First-principles data

Q: What does r²SCAN give for BaPdRhO6 (space group P312) (remark: may be too low, without LO-TO splitting)?
A: The highest phonon frequency is 650 cm-1.

Task: estimate the r²SCAN result for half-Heusler DyNiSb.
Answer: largest shear thickness coupling k2 1.3 %, largest clamped film e31f 0.43 C/m² and largest harvesting figure 1.0 GPa

Task: estimate the r2SCAN+U result for gadolinium ferrite (GdFeO3) (space group Pnma).
Answer: mean phonon frequency (Gd) 129 cm-1, mean phonon frequency (Fe) 257 cm-1 and mean phonon frequency (O) 406 cm-1

Q: What does r²SCAN give for Ag3NSeO3 (space group R3c)?
A: The electronic permittivity is 5.13, the ionic permittivity is 3.79, the refractive index is 2.26, the birefringence is 0.023, the reflectance below the gap is 0.150 and the electronic polarisability is 16.5 Å³ per formula unit.